[vdW-DF-C09] bromine trifluoride (space group Cmc2_1, orthorhombic), +1% biaxial strain in the (001) plane, other dimensions held (remark: doubtful: it relaxed to a cell whose proportions differ from the given one's by over 8%): CBM effective mass = 1.48 m0
[PBE+D3(BJ)] InGa2N3 (space group I-4m2): CBM effective mass = 0.07 m0
[WC] Ba1 K1 Nb1 O6 Ti1 (space group F-43m, cubic): CBM effective mass = 0.47 m0
[DFT-PBE] La1 Mg1 Mo1 O6 Rb1 (space group F-43m, cubic): CBM effective mass = 1.08 m0
[revPBE] SrAl2SnO6 (space group R32): CBM effective mass = 0.26 m0
[DFT (LDA)] Ca3 O4 Zn1 (space group Pm-3m, cubic): CBM effective mass = 0.19 m0
[DFT-r2SCAN] ordered Sn0.5Si0.5O2 (space group Cc, monoclinic), +2.4% uniaxial strain along [010]: CBM effective mass = 0.54 m0
[DFT-PBEsol] Al1 Ga1 In1 N4 Sc1 (space group Imma, orthorhombic), -0.8% biaxial strain in the (010) plane: CBM effective mass = 0.25 m0
[DFT-r2SCAN] Ruddlesden-Popper Sr2SnO4 (space group I4/mmm), -0.8% biaxial strain in the (110) plane: CBM effective mass = 0.37 m0
[rev-vdW-DF2] boron nitride (space group P-6m2, hexagonal), +4.5% biaxial strain in the (0001) plane, other dimensions held (remark: doubtful): CBM effective mass = 1.01 m0
[DFT-PBEsol] Ag1 As1 Cl6 Cs1 Rb1 (space group F-43m, cubic), on the lattice of CsRbAgSbCl6: CBM effective mass = 0.33 m0
[RPBE+D3+SOC] AgAlO2 (space group R3m), at 4.5 GPa: CBM effective mass = 0.33 m0
[DFT-r2SCAN] Al2GeSiO7 (space group Cm): CBM effective mass = 0.46 m0
[GLLB-SC] Al1 In1 Se1 Te1 (space group P3m1, trigonal), +1.6% biaxial strain in the (0001) plane, other dimensions held: CBM effective mass = 0.16 m0
[DFT-PBEsol] Sb3Se4Br (space group C2/m): CBM effective mass = 0.24 m0
[DFT-r2SCAN] Cl4 Cu2 Hg1 (space group I-42m, tetragonal) (remark: doubtful: the gap is so narrow that the bands may be inverted): CBM effective mass = 0.21 m0
[DFT (LDA)] Mg2 O6 Sc1 Ta1 (space group Fm-3m, cubic): CBM effective mass = 0.27 m0
[DFT-PBE] As1 Bi1 Rb6 (space group P4/mmm, tetragonal), at 3 GPa: CBM effective mass = 0.12 m0
[r2SCAN+D3(BJ)] antimony sulfobromide (space group Pnma, orthorhombic): CBM effective mass = 0.40 m0
[DFT-PBE] CdZnNb2O7 (space group C2) (remark: doubtful): CBM effective mass = 1.44 m0
[GFN1-xTB (tight binding)] Mo1 S1 Se1 (space group P-6m2, hexagonal) (remark: doubtful: it relaxed to a cell whose proportions differ from the given one's by over 8%): CBM effective mass = 0.81 m0
[DFT-PBE] Ca1 O6 Sr1 Zr2 (space group Cmmm, orthorhombic): CBM effective mass = 0.55 m0
[optB88-vdW] C1 Cl1 La1 N2 (space group P2_1/m, monoclinic), +4.5% biaxial strain in the (001) plane, other dimensions held (remark: doubtful): CBM effective mass = 4.31 m0
[DFT-PBE] magnesium metastannate (space group C2/m, monoclinic): CBM effective mass = 0.28 m0